GFN1-xTB (tight binding) gives GeSi<sub>2</sub>N<sub>4</sub> (space group Pm) (-0.8% uniaxial strain along [100]) a strain energy E<sub>s</sub> of 0.352 meV/atom and a longitudinal stress in uniaxial tension (+) or compression (−) of -1.196 GPa.

PBE+D3(BJ) gives the indium gallium aluminum antimonide InGa<sub>2</sub>Al<sub>2</sub>Sb<sub>5</sub> (space group Imm2) (-2% biaxial strain in the (100) plane) a strain energy E<sub>s</sub> of 7.919 meV/atom and a mean biaxial stress (tension positive) of -2.142 GPa.

MACE-MPA-0 (machine-learned potential) predicts that Ta6Co7 (space group R-3m) (+4.5% shear strain between [11-20] and [1-100]) has a strain energy E<sub>s</sub> of 7.077 meV/atom and a shear stress of 3.692 GPa.

PET-OMat-S (machine-learned potential) gives ScInAlN3 (space group P3m1) (+3.6% shear strain between [1-100] and [0001]) a strain energy E<sub>s</sub> of 4.641 meV/atom and a shear stress of 3.866 GPa.